Within r2SCAN, LuMn2Sn2 [I4/mmm] (-3% biaxial strain in the (100) plane) (remark: not the ground state) is found to have a calculated band-gap energy of 0.00 eV.
When unstrained GdGa2 (AlB2 type, P6/mmm) is measured, a = 4.221, c = 4.141 Å (X-ray diffraction). GdGa$_2$ [P6/mmm] (+2% uniaxial strain along [1-100]) was studied in PBEsol, where its unit-cell edge length a equals 4.248 Å, its c-axis lattice parameter equals 4.037 Å, its calculated density equals 7.901 g/cm^3, its average nearest-neighbor distance ⟨d$_{NN}$⟩ equals 2.672 Å, its minimum first-shell distance around Ga equals 2.432 Å and its longest Ga–X distance (X = first-shell neighbor) equals 2.452 Å.